tetragonal Ni9PdAl2 (P4/mmm) | r2SCAN meta-GGA | unscreened plasma energy of free electrons: 4.42 eV | least unscreened plasma energy over polarisations: 3.94 eV | plasmonic quality −ε1/ε2 at 633 nm: 0.50 | sunlight absorbed by an opaque piece: 31 % | daylight through a 10 nm film: 22 % | width of hyperbolic range: 0.00 eV
tetragonal Mg5Pd4Pt (P4/mmm) | r2SCAN meta-GGA | colour CIELAB (L*): 84 | colour CIELAB (a*): 0.00 | colour CIELAB (b*): 8 | colour CIELAB (C*): 8
tetragonal K2PtBr4 (P4/mmm) | r2SCAN+rVV10 | distance to the next valence band: 0.00 eV
Sc3ZrPt4 (I4/mmm) | r2SCAN meta-GGA | absorption of a small sphere in water (400 to 700 nm): 30 μm²/μm³ | absorption of a small sphere in water (700 to 1350 nm): 5.7 μm²/μm³
orthorhombic YPtSi2 (Cmcm) | r2SCAN meta-GGA | states at Fermi level with spin-orbit coupling: 0.30 per eV per atom | cohesive energy with spin-orbit coupling: 5.68 eV/atom
rosenhahnite (Ca3Si3O8(OH)2) | r2SCAN shifted to the HSE06 gap | onset of direct absorption at 1 per μm: 7.34 eV | computed onset above band gap: 0.71 eV | onset of direct absorption at 10 per μm: 8.25 eV | direct absorption at 589 nm: 0.00 per μm | efficiency of an ideal solar cell 0.5 μm thick by direct absorption: 0.0 %
rhombohedral BaCuF6 (R-3m) | r2SCAN meta-GGA | field gradient Vzz (Ba): 10.2 ×10²¹ V/m² | field gradient's asymmetry (Ba): 0.00 | quadrupole coupling size (Ba): 58.0 MHz | highest NQR line (Ba): 29.0 MHz | field gradient Vzz (Cu): 0.25 ×10²¹ V/m² | field gradient's asymmetry (Cu): 0.00
hexagonal Zr10Al3Sb3 (P-62m) | r2SCAN meta-GGA | permittivity at 633 nm (ε1): 3.1 | permittivity at 633 nm (ε2): 22